DFT results

formula & space group & system & method & calculated band gap [eV] \\
\hline
NiIr2Ge4 & - & film with its surfaces parallel to the (001) planes, thickness ≈ 11 Å, indices referred to the ordered cell & DFT-PBEsol & 0.00 \\
(110)-oriented In2Ir surface & #225 & 6.7 Å thin film & DFT (r2SCAN) & 0.00 \\
AlMoN2 & #156 & - & hybrid DFT (HSE06) & 0.00 \\
Ni2CuSb & Fm-3m & - & MS-B86bl & 0.00 \\
(100)-oriented PtZnCaGe2 surface & #119 & 4.2 Å thin film & DFT-PBEsol & 0.00 \\
PtFeTe4 & #10 & - & PBEsol+DMFT & 0.00 \\
Cu2AgAsSe4 & #42 & - & DFT-PBEsol & 0.00 \\
(001)-oriented PtRu6Ta5 surface & #71 & 19.0 Å thin film & hybrid DFT (HSE06) & 0.00 \\
KPbF2Br & Cmcm & - & revTPSS & 4.18 \\
(001)-oriented NiLaGe2 surface & #62 & 10.5 Å thin film & hybrid DFT (HSE06) & 0.00 \\
MgCaSb2 & - & film with its surfaces parallel to the (100) planes, approximately 9 Å in thickness, {100}-oriented in the parent tetragonal frame, zinc in place of the outermost magnesium & HISS & 0.68 \\
SrIrZn2 & P63/mmc & (10-10) surface, 11.2 Å film & hybrid DFT (HSE06) & 0.00 \\
(010)-oriented η-Sn4Au surface & #68 & 11.8 Å thin film & HSEsol & 0.00 \\
Ba2PdGe & - & (11-20) film, about 9 Å thick (on the ordered crystal's own axes), with Pt for the outermost Pd & DFT (r2SCAN) & 0.00 \\
Au3Rb2CsSb2 & #166 & - & DD-RSH-CAM & 1.86 \\
(100)-oriented Zn6PdSc2 surface & #12 & 9.0 Å thin film & hybrid DFT (HSE06) & 0.00 \\